GGA-PBEsol predicts that FeMn<sub>2</sub>Pt in Pmmm, #47 (in the unit cell of FePd<sub>2</sub>Pt) has a Fermi velocity averaged over the Fermi surface of 2.238 10⁵ m/s, an electron spin polarization in an energy window around E<sub>F</sub> of -13.17 % and a maximum local spin moment of 3.351 μB.
RPBE gives PdSb (palladium antimonide) in F-43m, #216 (remark: doubtful) a Fermi velocity averaged over the Fermi surface of 7.482 10⁵ m/s.
PBEsol+SOC gives MgLiBi in F-43m (remark: doubtful) a Fermi velocity averaged over the Fermi surface of 6.518 10⁵ m/s.
GGA-PBEsol gives VMoN<sub>2</sub> in P4/mmm, #123 (P = 6 GPa) (remark: doubtful) a Fermi velocity averaged over the Fermi surface of 4.013 10⁵ m/s and a maximum local spin moment of 0.357 μB.
RPBE predicts that InAlP<sub>2</sub> in P-6m2, #187 has a Fermi velocity averaged over the Fermi surface of 3.473 10⁵ m/s, a G<sub>VRH</sub> of 20.61 GPa, an isotropic Young's modulus in the Voigt–Reuss–Hill (VRH) scheme of 55.46 GPa, a Poisson's ratio (Voigt–Reuss–Hill average) of 0.345, a polycrystalline longitudinal sound velocity of 4.940 km/s and a v<sub>t</sub> (polycrystal) of 2.402 km/s.
r²SCAN gives PdAu in R-3m a Fermi velocity averaged over the Fermi surface of 5.479 10⁵ m/s.
GGA-PBEsol gives TaVN<sub>2</sub> in P4/mmm, #123 (remark: doubtful) a Fermi velocity averaged over the Fermi surface of 4.817 10⁵ m/s.
GGA-PBEsol gives NiCu in P-6m2, #187 a Fermi velocity averaged over the Fermi surface of 3.553 10⁵ m/s.
LDA gives Al<sub>2</sub>Cd in I4/mmm, #139 a Fermi velocity averaged over the Fermi surface of 13.41 10⁵ m/s.
WC predicts that Ta<sub>2</sub>MnFe in P4/mmm, #123 (remark: doubtful) has a Fermi velocity averaged over the Fermi surface of 3.479 10⁵ m/s.
GGA-PBE predicts that ZrN (zirconium nitride) in P6<sub>3</sub>/mmc, #194 (starting from the P63/mmc structure) (remark: doubtful) has a Fermi velocity averaged over the Fermi surface of 4.635 10⁵ m/s.
PBE+D3(BJ) gives HgSnN<sub>2</sub> in P-6m2, #187 a Fermi velocity averaged over the Fermi surface of 3.251 10⁵ m/s.
RPBE+D3 gives InBi in Pmmn (-3% biaxial strain in the (001) plane, other dimensions held) (remark: doubtful) a Fermi velocity averaged over the Fermi surface of 10.57 10⁵ m/s.
GGA-PBEsol gives PbGeCO in P3m1 a Fermi velocity averaged over the Fermi surface of 2.964 10⁵ m/s.
r²SCAN gives NbTaSi<sub>2</sub> in Cmmm, #65 a Fermi velocity averaged over the Fermi surface of 7.764 10⁵ m/s.
r²SCAN predicts that Pt3Ag in Cmmm (remark: doubtful) has a Fermi velocity averaged over the Fermi surface of 4.964 10⁵ m/s.